Computed values

At the DFT (r2SCAN) level, chromium tetraboride (Immm, #71) shows a mean Cr Bader volume of 7.7 Å^3 and a mean B Bader volume of 7.3 Å^3.